Simulation summary

According to r²SCAN, HfZrN2O (space group I4mm, No. 107) has an energy of mixing from Zr2N2O and Hf2N2O in the I4/mmm structure of 1.493 meV/atom.
At the r²SCAN level, Hf3ZrN4O2 (space group Amm2) shows an energy of mixing from Zr2N2O and Hf2N2O in the I4/mmm structure of 1.299 meV/atom.